{"compound": "PtRuAs6", "space_group": "C2/m", "method": "hybrid DFT (HSE06)", "calculated band gap with spin-orbit coupling [eV]": 0.00}
{"compound": "EuTl3", "space_group": "Pm-3m", "method": "DFT (r2SCAN)", "calculated band gap with spin-orbit coupling [eV]": 0.00}
{"compound": "Cu2MgSnTe4", "space_group": "P-42m", "method": "hybrid DFT (HSE06)", "calculated band gap with spin-orbit coupling [eV]": 0.00}
{"compound": "Sb16Se3", "space_group": "R-3m", "method": "hybrid DFT (HSE06)", "calculated band gap with spin-orbit coupling [eV]": 0.00}
{"compound": "NpU2Rb2S6", "space_group": "C2/m", "method": "r2SCAN+rVV10", "calculated band gap with spin-orbit coupling [eV]": 0.00}
{"compound": "InPt12Hf3", "space_group": "P4/mmm", "method": "DFT (r2SCAN)", "calculated band gap with spin-orbit coupling [eV]": 0.00}
{"compound": "Ta2FeK3O9", "space_group": "P-3m1", "method": "r2SCAN+U", "calculated band gap with spin-orbit coupling [eV]": 0.00}
{"compound": "HfLaGe", "space_group": "I4/mmm", "method": "DFT (r2SCAN)", "calculated band gap with spin-orbit coupling [eV]": 0.00}